Simulation summary

Si-I, Cu_Si, charge -2, spin 1/2, about Cs symmetry, nucleus: Si with 4 Si at 2.36 Å, 7.54 Å from the atom with the most spin, mean of 2 alike / DD-PBE0 on HSE06 geometries (remark: the isotropic part lacks core polarization) / A_iso(²⁹Si): -17.1 MHz / anisotropic ²⁹Si hyperfine constant b (A∥ = a + 2b): -2.42 MHz